DFT results

- GeSi4 in I41/amd, (001) surface, 6.8 Å film, hydrogen-capped: DFT (PBEsol) CBM depth below vacuum 3.68 eV